Simulation summary

- NiAl3 (space group C2/m), (010) surface, 8.3 Å film: DFT-PBE electron work function 4.3 eV
- AgLiCl2 (space group R-3m), (10-10) surface, 7.5 Å film: DFT-PBEsol calculated band gap 2.3 eV
- sodium bismuth sulfide (NaBiS2) (space group I4_1/amd): MACE-MPA-0 (machine-learned potential) ΔHf -0.7 eV/atom
- HZO (HfZrO4) (space group Pmmn), (010) face, 5.4 Å thick: revPBE (remark: doubtful: it includes the strain energy of another functional's geometry) surface energy γ 1.4 J m⁻²